Within transition-state theory on RPBE with r²SCAN+rVV10's prefactor, a single Co adatom on Cu(100) with Bi in a quarter of its top layer (remark: not checked against measurements; the adatom is metastable, as it's lower once it enters or rearranges the surface; the added element's arrangement is assumed; the prefactor is assumed, and may be tenfold off; only a scale, as the barrier is under 3 kT) is found to have a rate per path of exchange with a surface atom (25 °C) of 1.8e+11 s⁻¹, a rate per path of exchange with a surface atom (100 °C) of 3.3e+11 s⁻¹, a rate per path of exchange with a surface atom (250 °C) of 6.3e+11 s⁻¹ and a rate per path of exchange with a surface atom (400 °C) of 9.1e+11 s⁻¹.